vacancy-ordered double perovskite Cs₂ZrCl₆ / r2SCAN+rVV10 / mass per unit volume 3.45 g/cm3 / energy relative to competing phases -161 meV atom⁻¹ / cohesive energy Ec 4.11 eV/atom [measured: density = 3.33 g/cm³ (cubic)]
lanthanum zinc oxide (La₂ZnO₄) (I4/mmm, no. 139) / r2SCAN / mass per unit volume 6.99 g/cm3 / energy relative to competing phases 73 meV atom⁻¹ / cohesive energy Ec 5.98 eV/atom
Rb₄OBr₂ (I4/mmm, no. 139) / r2SCAN / mass per unit volume 3.33 g/cm3 / energy relative to competing phases -2 meV atom⁻¹
GaPH₃Cl (Cm, no. 8) / r2SCAN+D4 / mass per unit volume 2.27 g/cm3 / energy relative to competing phases 73 meV atom⁻¹